When orthorhombic B4 Cr1 in Immm is calculated with DFT (PBEsol), the density of electronic states g(E) within roughly 0.2 eV on either side of the Fermi level is 0.101 states/eV per atom.

We ran PET-OMAD-S (machine-learned potential) on rhombohedral Au3 H3 La3 P2 Sb1 in R3 and found that its formation energy per atom is -0.83 eV per atom.

We ran hybrid DFT (HSE06) on orthorhombic Ca2 Cd1 Cu1 Ga6 in C222 and found that its computed electronic band gap is 0.00 eV.

We ran OFR2 on rhombohedral Al1 Cu1 O6 Sn2 in R3 (at 16 GPa) and found that its atomic volume is 10.1 Å³ per atom.